Simulation summary

Q: What does DFT-r2SCAN give for TaW in P4/mmm, no. 123?
A: The calculated band gap is 0.00 eV.